DFT results

We ran r2SCAN on interstitial Cr in Pb2ZrTiO6 [R3m] and found that its nearest-neighbour Cr–O distance, charge state 0 is 1.99 angstrom.